Computed values

Q: What does r²SCAN + T-matrix give for an interstitial vanadium atom in elemental silicon-I (charge state +2, 3 unpaired electrons) (remark: not checked against measurements; leaves out scattering by the defect's spin or reorientation)?
A: The lowest resonance frequency of phonon scattering from scattering phase shifts, sharp and broad resonances alike is 6.5 THz.

Q: What does r²SCAN + T-matrix give for a substitutional Re atom (ReC) in cubic diamond (carbon) (charge state +1, 2 unpaired electrons) (remark: not checked against measurements; leaves out scattering by the defect's spin or reorientation)?
A: The lowest resonance frequency of phonon scattering from scattering phase shifts, sharp and broad resonances alike is 4.6 THz.

Task: estimate the HSE06 (partly with r²SCAN force constants) + T-matrix result for Si-site Mo (MoSi) in 4H-carborundum [P63mc, no. 186] (4H phase, silicon k position, net charge +2 on the defect) (remark: not checked against measurements; the defect's scattering is probably a little low; a charged defect's resonance can depend on the cell's size; from a small supercell, whose images affect the defect strongly).
Answer: lowest resonance frequency of phonon scattering from scattering phase shifts, sharp and broad resonances alike 4.9 THz

Q: What does r²SCAN + T-matrix give for Ge-site Ta (TaGe) in zincblende GeSi (ordered structure, charge state -1, 2 unpaired electrons) (remark: not checked against measurements; leaves out scattering by the defect's spin or reorientation; the real, disordered material conducts heat much less well)?
A: The lowest resonance frequency of phonon scattering from scattering phase shifts, sharp and broad resonances alike is 2.2 THz.

Q: What does HSE06 (partly with r²SCAN force constants) + T-matrix give for a vacancy on O's site in monoclinic ZrO2 [P21/c] (threefold O site, charge +2) (remark: not checked against measurements; the defect's scattering is probably a little low; a charged defect's resonance can depend on the cell's size; the host's anharmonic force constants fit less well than usual; a lower structure may have been missed; this charge state may not be the stable one)?
A: The lowest resonance frequency of phonon scattering from scattering phase shifts, sharp and broad resonances alike is 6.7 THz.

Task: estimate the HSE06 (partly with r²SCAN force constants) + T-matrix result for O-site P (PO) in wurtzite beryllia [P63mc, no. 186] (in the q = -1 charge state) (remark: not checked against measurements; the defect's scattering is probably a little low; a charged defect's resonance can depend on the cell's size; the change in the bonds probably reaches beyond the atoms calculated).
Answer: lowest resonance frequency of phonon scattering from scattering phase shifts, sharp and broad resonances alike 7.8 THz

Q: What does r²SCAN + T-matrix give for Bi on As's site in zinc-blende GaAs [F-43m] (neutral) (remark: not checked against measurements)?
A: The lowest resonance frequency of phonon scattering from scattering phase shifts, sharp and broad resonances alike is 1.7 THz.

Q: What does HSE06 (partly with r²SCAN force constants) + T-matrix give for P on O's site in wurtzite ZnO [P63mc] (charge -1) (remark: not checked against measurements; the defect's scattering is probably a little low; a charged defect's resonance can depend on the cell's size; the change in the bonds probably reaches beyond the atoms calculated)?
A: The lowest resonance frequency of phonon scattering from scattering phase shifts, sharp and broad resonances alike is 2.6 THz.

Q: What does PBEsol (partly with r²SCAN force constants) + T-matrix give for interstitial F in BN [F-43m] (charge +1) (remark: not checked against measurements; the defect's scattering is probably a little low; a charged defect's resonance can depend on the cell's size; from a small supercell, whose images affect the defect strongly)?
A: The lowest resonance frequency of phonon scattering from scattering phase shifts, sharp and broad resonances alike is 4.4 THz.

Q: What does r²SCAN + T-matrix give for Si-site Zn (ZnSi) in beta-trisilicon tetranitride (in the q = -2 charge state) (remark: not checked against measurements; the defect's scattering is probably a little low; a charged defect's resonance can depend on the cell's size; this method makes the pure crystal's conductivity far too high)?
A: The lowest resonance frequency of phonon scattering from scattering phase shifts, sharp and broad resonances alike is 4.6 THz.

Q: What does PBEsol (partly with r²SCAN force constants) + T-matrix give for In-site Co (CoIn) in cubic indium sesquioxide (In site (S6), charge +1, total moment 1 μB) (remark: not checked against measurements; the defect's scattering is probably a little low; a charged defect's resonance can depend on the cell's size; leaves out scattering by the defect's spin or reorientation; the change in the bonds probably reaches beyond the atoms calculated; sensitive to a small gap between the defect's levels)?
A: The lowest resonance frequency of phonon scattering from scattering phase shifts, sharp and broad resonances alike is 3.9 THz.

Q: What does r²SCAN + T-matrix give for an interstitial Ni atom (Ni_i) in 2H-aluminium nitride (charge-neutral) (remark: not checked against measurements)?
A: The lowest resonance frequency of phonon scattering from scattering phase shifts, sharp and broad resonances alike is 4.7 THz.

Task: estimate the HSE06 (partly with r²SCAN force constants) + T-matrix result for a vacancy on P's site in zinc-blende GaP [F-43m] (charge +3) (remark: not checked against measurements; the defect's scattering is probably a little low; a charged defect's resonance can depend on the cell's size; a lower structure may have been missed; this charge state may not be the stable one).
Answer: lowest resonance frequency of phonon scattering from scattering phase shifts, sharp and broad resonances alike 2.9 THz

Task: estimate the r²SCAN + T-matrix result for an interstitial B atom (B_i) in ZB indium(III) arsenide (in the q = +1 charge state) (remark: not checked against measurements; the defect's scattering is probably a little low; a charged defect's resonance can depend on the cell's size; the host's gap nearly or wholly closes in this functional).
Answer: lowest resonance frequency of phonon scattering from scattering phase shifts, sharp and broad resonances alike 1.1 THz

Task: estimate the PBEsol (partly with r²SCAN force constants) + T-matrix result for O-site As (AsO) in alpha-aluminium oxide (q = +5, As displaced from the lattice site on relaxation, similar to a vacancy–interstitial complex) (remark: not checked against measurements; the defect's scattering is probably a little low; a charged defect's resonance can depend on the cell's size; rough, as an atom is too loosely held to be harmonic).
Answer: lowest resonance frequency of phonon scattering from scattering phase shifts, sharp and broad resonances alike 1.6 THz

Task: estimate the PBEsol (partly with r²SCAN force constants) + T-matrix result for Al-site C (CAl) in zincblende aluminium phosphide (in the q = +1 charge state) (remark: not checked against measurements; the defect's scattering is probably a little low; a charged defect's resonance can depend on the cell's size).
Answer: lowest resonance frequency of phonon scattering from scattering phase shifts, sharp and broad resonances alike 6.1 THz

Task: estimate the HSE06 (partly with r²SCAN force constants) + T-matrix result for interstitial Al in beta-Ga2O3 [C2/m] (charge +3) (remark: not checked against measurements; the defect's scattering is probably a little low; a charged defect's resonance can depend on the cell's size).
Answer: lowest resonance frequency of phonon scattering from scattering phase shifts, sharp and broad resonances alike 2.7 THz

Task: estimate the r²SCAN + T-matrix result for Sn on Zn's site in ZnTe [F-43m] (neutral, Sn relaxed off the site, like an interstitial beside a vacancy) (remark: not checked against measurements).
Answer: lowest resonance frequency of phonon scattering from scattering phase shifts, sharp and broad resonances alike 1.3 THz

Q: What does PBEsol (partly with r²SCAN force constants) + T-matrix give for B-site Ni (NiB) in zincblende boron monoarsenide (in the q = +1 charge state) (remark: not checked against measurements; rough, as its electronic state depends on the k-points; the force constants are rough; sensitive to a small gap between the defect's levels)?
A: The lowest resonance frequency of phonon scattering from scattering phase shifts, sharp and broad resonances alike is 2.6 THz.

Task: estimate the PBEsol (partly with r²SCAN force constants) + T-matrix result for interstitial H in MgO [Fm-3m] (charge +1) (remark: not checked against measurements; the defect's scattering is probably a little low; a charged defect's resonance can depend on the cell's size).
Answer: lowest resonance frequency of phonon scattering from scattering phase shifts, sharp and broad resonances alike 6.1 THz

Task: estimate the HSE06 (partly with r²SCAN force constants) + T-matrix result for an interstitial Al atom (Al_i) in ZB indium(III) phosphide (in the q = +3 charge state) (remark: not checked against measurements; the defect's scattering is probably a little low; a charged defect's resonance can depend on the cell's size).
Answer: lowest resonance frequency of phonon scattering from scattering phase shifts, sharp and broad resonances alike 3.4 THz